DFT results

At the LAK ΔSCF on r²SCAN geometries level, an In atom (neighbours O at 2.10, 2.16, 2.17, 2.19 and 2.63 Å; H at 1.77 Å; nearest metal Zn at 3.24 Å; 1.77 Å from the defect) at interstitial H (charge -1; as H on metal; nearest metals In at 1.8 Å, Zn at 1.9 Å, In at 2.8 Å, Zn at 2.9 Å and In at 2.9 Å) in amorphous In-Zn oxide (In:Zn = 5:1) (remark: not checked against measurements; a learned potential made the glass; usually not the lowest form at this charge; without the cell's charged background, about 0.2 eV higher per unit of positive charge) shows an In 3d chemical shift in binding energy, referenced to the average of all In sites in the defect-free film of -0.37 eV.
At the LAK ΔSCF on r²SCAN geometries level, the nearest metal to an H on metal at interstitial H (charge -1) in amorphous mixed oxide of indium, gallium and zinc in the atomic proportions 3:2:1 (remark: not checked against measurements; a learned potential made the glass; without the cell's charged background, about 0.2 eV higher per unit of positive charge; some sites aren't minima in HSE06; some sites include a lasting rearrangement of the glass; most sites probably have a lower form) shows an In 3d binding energy minus its mean value in the defect-free film (averaged over 16 In sites) of -0.10 eV, a lower end of the range of In 3d binding-energy shifts ΔE_b at 16 In sites (zero at the In mean of the film without defects) of -0.84 eV, an In 3d core-level binding energy shift relative to the In average in the defect-free film (maximum over 16 sites where the atom is In) of 0.35 eV, a ΔBE(In 3d) vs. the defect-free film's In mean, avg. of the 5 sites bonded to 4 O + 1 H of -0.17 eV and a ΔBE(In 3d) vs. the defect-free film's In mean, avg. of the 10 sites bonded to 5 O + 1 H of -0.04 eV.